First-principles data

crystal; space group; system; method; remark; result
NbAl3; I4/mmm; H trapped at a vacancy of Al, the lowest of the inequivalent Al sites, H next to 2 Nb and 2 Al, including the vacancy's formation, H taken from H2 gas, removed Al referred to the pure element; r2SCAN; not checked against measurements; solution energy without ZPE correction 2.08 eV
the gas-phase reaction CoCp(CO)(SMe2) → CoCp(CO) + Me2S; -; -; ωB97M-V//PBE0-D3(BJ); "this method missed its lab check; unsure, as CCSD(T) disagrees; a ground state's spin is unsure"; "bond dissociation enthalpy, ΔH_298 59.9 kJ/mol; ΔG_rxn at 298 K and 1 bar 3 kJ/mol; ΔG_rxn at 500 K and 1 bar -37 kJ/mol; ΔG_rxn at 700 K and 1 bar -76 kJ/mol"
upward diffusion of subsurface oxygen at the Ni/Si-terminated (111) facet of NiSi; -; axes b < a < c, 1.3 O atoms/nm², from its most stable site up to 2.15 Å deep to that on the surface; rev-vdW-DF2; "not checked against measurements; a host atom moved far off its site; metastable, as a structure with a displaced host atom lies over 1 eV lower; the saddle leads to a state with a displaced host atom"; zero-point-exclusive overall barrier height 0.20 eV
B in place of one Mo atom 2.4 Å below the Si-terminated hexagonal MoSi2(10-11) surface; -; B relaxes off the site; BEEF-vdW on rescaled rev-vdW-DF2 geometries; "the same calculation in rev-vdW-DF2 missed its lab check on pure metals; metastable, as the impurity lies lower away from the site; reference state: metastable, as the impurity lies lower away from the site"; ΔE_seg (this site minus the equivalent site at 4.6 Å depth) -0.85 eV
gaseous TaCl3(StBu); -; name: (tert-butanethiolato)trichlorotantalum; ωB97M-V//ωB97X-D3(BJ); not checked against measurements; electron affinity E(optimized neutral) − E(optimized anion) 1.63 eV
diamond cubic Si; -; interstitial carbon (Cᵢ), defect charge +1, spin moment 1 μB, 1×10²⁰ defects per cm³, 300 K, BTE-RTA, phonon-electron scattering not included; r2SCAN + T-matrix and Boltzmann transport; "this method missed its lab check on dopants that give free carriers; leaves out scattering by the defect's spin or reorientation"; "phonon frequency at 50% cumulative lattice thermal conductivity 1.5 THz; mean free path below which phonons carry 50% of the heat 1300 nm"
C; Fd3̄m, No. 227; magnesium at a substitutional site (Mg_C), defect charge of -2; HSE06 (partly with r2SCAN force constants) + T-matrix; "not checked against measurements; from a small supercell, whose images affect the defect strongly"; resonance frequency for phonon scattering 9.4 THz
InP(100)-(2×2), ending in P dimers with one H each; -; "surface P atom (bonded to P and 2 In; level with the surface's top heavy atom; one of 4 alike)"; r2SCAN ΔSCF on r2SCAN+rVV10 geometries; its lab check passed, but had no case like this; "vacuum-referenced P 2p3/2 core-level binding energy calibrated against one experimental peak 133.42 eV; P 2p3/2 BE shift from the substrate signal 0.25 eV; initial-state P 2p3/2 chemical shift referenced to the substrate signal 0.04 eV; final-state term of ΔEB(P 2p3/2) relative to the substrate peak 0.21 eV"
gas-phase reaction Sn(SiH3)Cl3 → SnCl3 + SiH3; -; -; a collision-limit estimate on PBE0-D3(BJ); not checked against measurements; "log10 of the upper-bound first-order rate constant (s⁻¹) in the high-pressure limit at 200 °C -10.2; log10 of the upper-bound first-order rate constant (s⁻¹) in the high-pressure limit at 300 °C -5.2; log10 of the upper-bound first-order rate constant (s⁻¹) in the high-pressure limit at 400 °C -1.7"
wurtzite GaN with Sc on 33.3% of the cation sites; -; (0001) film at -2% biaxial strain, one quasi-random Ga32Sc16N48 cell; HSE06 on r2SCAN+rVV10 geometries; this method missed its lab check; theoretical E_gap (counting any defect levels) 3.96 eV
rutile-structured TiO₂ with Al-for-Ti and F-for-O substitutions (1 and 1, respectively, per 8-f.u. supercell); -; lowest-energy configuration found, (110) film coherently strained to RuO₂, space group Cm, ideal rutile axes with a ≤ b, single domain at 0 K and constant strain; PBEsol; "the same calculation in r2SCAN+rVV10 missed its lab check; seems to include a switch that may be irreversible; the cell is polar, so this may be a frozen ferroelectric's response; r2SCAN+rVV10 missed a lab check of how strain shifts anatase's soft mode; undoped rutile TiO2 comes out much too soft"; "out-of-plane polarization change ΔP⊥ under a field of 1 MV/cm applied in the softer sense 18.38 μC/cm²; electrostatic energy density stored at 1 MV/cm in the dielectrically softer direction along the film normal 7.65 J/cm³"
Al; Fm-3m; Ti-N pair (Ti on Al's site and interstitial N), 108-site supercell, 4.34 Å apart, sharing 1 host neighbour, N beside 4 Al; r2SCAN; -; "relaxation volume difference ΔΩ_rel (pair minus sum of isolated defects) 0.2 Å^3; maximum host-atom displacement 0.14 Å; Ti Bader charge 0.92 e; closest Ti-Al contact 2.72 Å; off-centre shift of titanium relative to its lattice site 0.01 Å; N Bader charge -2.46 e"
the reaction Ru(Cp)* + O* → Ru* + cyclo[CH(O)CHCHCHCH]* on Ru(10-15); -; -; r2SCAN+rVV10//rev-vdW-DF2; this method puts whole depositions too far uphill; reaction energy at infinite separation of the adsorbed species 1.90 eV
(101) face of α-cristobalite (SiO₂) bearing 4.9 single silanols (≡Si–OH) per square nanometre; -; "reaction O-InMe2* + H → O-InMe(CH2)* + H2 (hydrogen abstraction by a radical; following O-H* + InMe3 → O-InMe2* + CH4; the grafted In is bonded to one O and one OH of the surface), A_cell = 1.63 nm²"; transition-state theory on r2SCAN+rVV10; not checked against measurements; "log10 of the reaction rate per free site (s⁻¹) from the gas phase at 1 Torr and 100 °C 3.9; log10 of the reaction rate per free site (s⁻¹) from the gas phase at 1 Torr and 200 °C 4.3; log10 of the reaction rate per free site (s⁻¹) from the gas phase at 1 Torr and 300 °C 4.6; log10 of the reaction rate per free site (s⁻¹) from the gas phase at 1 Torr and 400 °C 4.8"
hydroxylated hexagonal La₂O₃(0001) surface at a coverage of 10.0 OH nm⁻²; -; "surface O atom (bonded to H and 2 La, and to Mo of the adsorbate; donating an H bond to O; 0.3 Å below the adsorbate-free surface's top heavy atom) beside the adsorbed product of the step O-H* + MoO2Cl2 → O-MoO2Cl* + HCl, adsorbate coverage of 0.83 per nm²"; r2SCAN ΔSCF on r2SCAN+rVV10 geometries; "its lab check passed, but had no case like this; one of several forms of this termination; the surface is metastable, as it has a lower form; the substrate's O line converged slowly; the product may have lower forms; a little less sure, as it converged slowly"; "O 1s BE shift from the substrate signal 3.20 eV; final-state term of ΔEB(O 1s) relative to the substrate peak 1.06 eV"
bare Mo(110) slab; -; Co atom (bonded to 7 C, and to 4 Mo of the surface) of intact adsorbed CoCp2, adsorbate coverage of 0.89 per nm²; PBEsol ΔSCF on r2SCAN+rVV10 geometries; "not checked against measurements; partly dissociated, with a bond stretched by over 18%; less sure for a transition metal in a compound"; core-level Co 2p3/2 binding-energy shift (relative to Co bonded to 7 C in gaseous CoCp(CO)2, after adding the adsorbate-free surface's work function) -3.11 eV
Rh(C₂H₅)(CO)₂* + H* -> Rh(CO)₂* + C₂H₆* on Al/Rh-terminated RhAl (110); -; -; harmonic transition-state theory on rev-vdW-DF2; this method missed its lab check on barriers; "log10 k_fwd (s⁻¹ per site, unit coverages) at 200 °C 6.8; log10 k_fwd (s⁻¹ per site, unit coverages) at 300 °C 7.9; log10 k_fwd (s⁻¹ per site, unit coverages) at 400 °C 8.6; log10 of the site-normalized backward rate constant in s⁻¹ at unit coverages, 300 °C 2.4"
β-Si₃N₄; P6₃/m, No. 176; nitrogen self-interstitial (Nᵢ), total magnetic moment 1 μB for q = -2 and 0 μB for q = -3, metastable configuration at q = -3; HISS + one-dimensional multiphonon theory with HSE06 coupling; "one charge is never the lowest (negative U); the repulsion is overstated; depends on where the coupling is taken; such values missed their lab check badly, and real capture can be far faster"; electron-capture cross section of the -2 charge state at 300 K, direct multiphonon process 4.2e-21 cm²
slab model of the orthorhombic Pca21 Hf₀.₅Zr₀.₅O₂ (101) surface (free-standing, 3 cation layers); -; clean slab, c as the polar axis, Hf layers alternating with Zr layers, sides named by the initial, as-cut polarization; r2SCAN+rVV10; "not checked against measurements; the film left that phase as it relaxed, and what it became depends on the search; the k-mesh can miss a band edge"; "ionization energy (IE) of the surface toward which the polarization points 7.10 eV; ionization energy of the negative polar surface 7.03 eV; χ (P⁺ surface) 3.22 eV; electron affinity (EA) on the face with negative polarisation charge 3.15 eV; theoretical E_gap (counting any surface states) 3.88 eV"
Ni₂Si; Pnma, No. 62; 0.2 at.% Ni-rich; PBEsol + transition-state theory with r2SCAN vibrations; "the same calculation in r2SCAN missed its lab check on diffusion in compounds; a lower path may exist"; "Ea(Df.u., ∥ b, 300 °C) for net transport of whole formula units, non-tracer 2.22 eV; log10[Df.u. (cm² s⁻¹)] for net mass transport, not tracer diffusion, at 100 °C, ∥ b -31.7; log10[Df.u. (cm² s⁻¹)] for net mass transport, not tracer diffusion, at 300 °C, ∥ b -21.2; log10[Df.u. (cm² s⁻¹)] for net mass transport, not tracer diffusion, at 400 °C, ∥ b -18.3"
reaction of Si(OH)₃(CH₃) with H₂O in water to give CH₄ and Si(OH)₄; -; purely implicit solvation in pure water, undissociated molecules at 1 M; ωB97M-V/SMD//B3LYP-D4; checked against only a few measurements; "reaction free energy at 25 °C -99.2 kJ/mol; electronic reaction energy -90.0 kJ/mol"
an adlayer of HCOO on Pt(111); -; 1.29 nm² cell; RPBE//rev-vdW-DF2; -; "average formation energy ΔE_form per adsorbed species at 7.8 adsorbates/nm², with gaseous H₂O, CH₄ and H₂ as references 2.95 eV; average formation energy ΔE_form per adsorbed species at 8.6 adsorbates/nm², with gaseous H₂O, CH₄ and H₂ as references 3.13 eV; average formation energy ΔE_form per adsorbed species at 9.3 adsorbates/nm², with gaseous H₂O, CH₄ and H₂ as references 3.35 eV"
reaction Ti(Cp)* → Ti* + (Cp)* on Si-terminated C54-TiSi2(111); -; -; harmonic transition-state theory on optB88-vdW//rev-vdW-DF2; "the same calculation in rev-vdW-DF2 missed its lab check on barriers; the surface itself rearranges"; log10 of the site-normalized backward rate constant in s⁻¹ at unit coverages, 300 °C 9.8
pristine monoclinic ZrO₂(1̄11) slab after swapping 6.8 O atoms per nm² for 2 Br atoms each; -; 1.33 nm² slab cell; HSE06//r2SCAN+rVV10; a rebuilt layer, which a real surface needn't reach; "VBM position of the slab on the absolute vacuum scale -7.69 eV; CBM of the slab vs. vacuum -4.07 eV"